First-principles data

[r2SCAN+rVV10] CF2 on rutile TiO2(110) with a chlorinated surface of 2.6 terminal and 2.6 bridging Cl per nm², molecular adsorption, coverage 0.87 nm⁻² (remark: the gap nearly closes, so it's sensitive to the cell and method; a bond of the surface opens): shortest bond length between an C atom of the adsorbate and an O atom of the surface = 1.21 Å, largest adsorption-induced change in C-F bond length = -0.027 Å
[r2SCAN+rVV10] CF2 adsorbed on bare bixbyite In2O3(111), coverage 0.56 per nm², intact (remark: electrons probably enter the slab's conduction band, so it's sensitive to the cell and method; a lower structure may have been missed; a bond of the surface opens): shortest bond length between an C atom of the adsorbate and an O atom of the surface = 1.37 Å, largest adsorption-induced change in C-F bond length = 0.058 Å